According to PBEsol+SOC, intermetallic MnPt2Ga [P4/mmm, tetragonal] (remark: not the ground state) has a magnetic moment of 1.03 μB/atom.

According to DFT-HSE06, LiLu2RuO6 [P21/c] (-0.8% uniaxial strain along [010]) has a magnetic moment of 0.30 μB/atom.

According to PBEsol+SOC, CoC2N2S2 [C2/m, monoclinic] (2 GPa) has a magnetic moment of 0.14 μB/atom.

At the DFT-r2SCAN level, Co3NiF4Br4 [Cm, monoclinic] shows a magnetic moment of 0.92 μB/atom.